DFT results

Within r2SCAN shifted to the HSE06 gap, Tl3CdNp2O9 [P-3m1] is found to have a theoretical onset above band gap of 0.16 eV, an onset of direct absorption at 10 per μm of 3.40 eV, a direct absorption at 589 nm of 4.0 per μm and an efficiency of an ideal solar cell 0.5 μm thick by direct absorption of 22.9 %. orthorhombic CsPbBr3 was studied in r2SCAN+rVV10, where its elastic constant (C44) equals 9.6 GPa, its elastic constant (C55) equals 8.4 GPa and its elastic constant (C66) equals 12.7 GPa. NH4CsF2 [Pnma] was studied in r2SCAN, where its hole mass (along b) equals 5.7 m_e, its hole mass (along a) equals 12 m_e and its hole mass (along c) equals 20 m_e. Lu3(SeO3)4F [P63] was studied in r2SCAN, where its hole mass (in the ab plane) equals 12 m_e and its hole mass (along c) equals 4.6 m_e.